Calculated properties

We ran r²SCAN on rhombohedral BaCd2(PO4)2 in No. 148 and found that its mean electron effective mass is 0.50 m_e.